Calculated properties

Task: estimate the GGA-PBE result for orthorhombic Ta4AlGe [F222].
Answer: total magnetic moment per atom 0.00 μB/atom

Q: What does GGA-PBE give for Cs6OI2 [P4/mnc]?
A: The total magnetic moment per atom is 0.00 μB/atom.

Q: What does GGA-PBE give for cubic elpasolite Cs2KYF6?
A: The density is 3.81 g cm⁻³, the formation energy ΔE_cp relative to the most competing phases is -14 meV/atom and the crystal binding energy relative to isolated atoms is 4.69 eV atom⁻¹.

Q: What does r2SCAN+rVV10 give for LiCuCr2Se4 [R3m]?
A: The density is 5.49 g cm⁻³, the formation energy ΔE_cp relative to the most competing phases is 31 meV/atom and the crystal binding energy relative to isolated atoms is 3.85 eV atom⁻¹.

Q: What does r²SCAN give for half-Heusler HfPdSn [F-43m]?
A: The E_f is -0.77 eV atom⁻¹.

Task: estimate the GW (G₀W₀@r2SCAN) result for rhombohedral AgCoS2 [R-3m] (start: r²SCAN).
Answer: calculated electronic band gap 1.08 eV

Q: What does r²SCAN give for tetragonal Mg2Rh5H13 [P4/mmm]?
A: The atomic volume is 8.8 A^3/atom.

Q: What does GGA-PBE give for monoclinic ZnS2O7 [C2]?
A: The atomic volume is 13.9 A^3/atom.

Q: What does r2SCAN+rVV10 give for CrBrCl [Pmn21]?
A: The formation energy ΔE_cp relative to the most competing phases is 14 meV/atom.

Task: estimate the r²SCAN result for triclinic AgTaF9 [P1].
Answer: density 4.81 g cm⁻³, formation energy ΔE_cp relative to the most competing phases 71 meV/atom and crystal binding energy relative to isolated atoms 3.95 eV atom⁻¹

Q: What does HSE give for monoclinic NaPS2 [Cm]?
A: The atomic volume is 22.3 A^3/atom.

Q: What does r²SCAN give for LiLu2NbO6 [Pmn21] (no spin)?
A: The density is 7.10 g cm⁻³ and the crystal binding energy relative to isolated atoms is 6.70 eV atom⁻¹.